Calculated properties

Q: What does DFT-r2SCAN give for MgAu4Al3 (space group R3)?
A: The top edge of the filled d states is -4.40 eV.